Simulation summary

r²SCAN+rVV10 run on Cl8HfZr in No. 3 (remark: doubtful: it includes the strain energy of another functional's geometry) finished: alloy formation enthalpy from the P2/c parent compounds HfCl4 and ZrCl4 = -0.129 meV per atom